Computed values

| Crystal | Case | Theory | Remark | O 1s binding energy relative to the average for oxygen in the defect-free film [eV] |
|---|---|---|---|---|
| melt-quenched amorphous InGaZnO4 (quench rate 3 K/ps) | O atom (neighbours Zn at 1.97 Å (which has 4 O), Zn at 2.13 Å (5 O), In at 2.18 Å (6 O), In at 2.21 Å (5 O)), defect-free, quenched sample 8 | r²SCAN ΔSCF | not checked against measurements; a learned potential made the glass | 0.15 |